First-principles data

ordered Hf0.75Zr0.25N [P4/mmm, tetragonal] by MACE-MPA-0 (machine-learned potential) → K0 274 GPa
ordered AlAs0.8Sb0.2 [R3m, rhombohedral] by GGA-PBEsol → computed Eg^dir 0.738 eV
Ge4SSeTe2 [R3m], -1.5% biaxial strain in the (0001) plane by r²SCAN → strain energy per atom 3.251 meV/atom, mean biaxial stress (tension positive) -1.350 GPa
VSc3O4Br4 [Fmm2, orthorhombic], pressurized to 6 GPa by r²SCAN+D3(BJ)-ATM → max. atomic spin moment ms 1.613 Bohr magnetons
VTi2W3 [P4/mmm] by MACE-MPA-0 (machine-learned potential) → minimum optical phonon frequency ω_min at the Γ point (imaginary modes negative) 62.56 cm⁻¹
HfVTa4Nb4 [P-1] by r²SCAN → E_f 0.05 eV per atom
CuYGeS4 [I-4] by r²SCAN (remark: doubtful: it relaxed to a cell whose proportions differ from the given one's by over 8%) → computed Eg^dir 1.562 eV
Al2MnS2Se2 [P1, triclinic] by TASK → max. atomic spin moment ms 4.468 Bohr magnetons